Computed values

Calculations on Y<sub>5</sub>NbWO<sub>12</sub> (C2, monoclinic) with r²SCAN yield a total magnetic moment per atom of 0.0 μB per atom.
With r²SCAN, we obtain for LiTaO<sub>2</sub> (P6<sub>3</sub>/mmc, hexagonal) a total magnetic moment per atom of 0.0 μB per atom.
Calculations on Sc6Sn2B (Fm-3m) with r²SCAN yield a total magnetic moment per atom of 0.3 μB per atom.
Calculations on NiSe (Cmcm, orthorhombic) with DFT-LDA yield a total magnetic moment per atom of 0.0 μB per atom.
Calculations on Ni<sub>4</sub>AlGeSi<sub>2</sub> (P1, triclinic) with r²SCAN yield a total magnetic moment per atom of 0.0 μB per atom.
With r²SCAN, we obtain for Au<sub>2</sub>Zr<sub>5</sub>N<sub>4</sub> (P6<sub>3</sub>/mmc, hexagonal) a total magnetic moment per atom of 0.0 μB per atom.
With r²SCAN, we obtain for Zr<sub>3</sub>B<sub>4</sub>C (R-3m, rhombohedral) a total magnetic moment per atom of 0.0 μB per atom.
Calculations on TiF<sub>6</sub> (C2/m, monoclinic) with r2SCAN+rVV10 yield a total magnetic moment per atom of 0.3 μB per atom.
With r²SCAN, we obtain for Hf<sub>2</sub>Ta<sub>6</sub>C<sub>6</sub>N<sub>3</sub> (C2/m, monoclinic) a total magnetic moment per atom of 0.0 μB per atom.
With r²SCAN, we obtain for ZnBeS<sub>2</sub> (Cm, monoclinic) a total magnetic moment per atom of 0.0 μB per atom.
Calculations on InGa3O6 (Cm) with HSE yield a total magnetic moment per atom of 0.0 μB per atom.
Calculations on HgCd2ZnO4 (P1) with r²SCAN yield a total magnetic moment per atom of 0.0 μB per atom.
Calculations on TiSiO<sub>4</sub> (Cmcm, orthorhombic) with r²SCAN yield a total magnetic moment per atom of 0.0 μB per atom.
With r²SCAN, we obtain for Na<sub>2</sub>BeSiSe<sub>4</sub> (C2, monoclinic) a total magnetic moment per atom of 0.0 μB per atom.
With r2SCAN+U, we obtain for Ba<sub>2</sub>NiIrO<sub>6</sub> (P3m1, trigonal) (remark: the magnetic order is undecided) a total magnetic moment per atom of 0.2 μB per atom.
With r2SCAN+rVV10, we obtain for Pd4SbTe6I (P3m1) a total magnetic moment per atom of 0.0 μB per atom.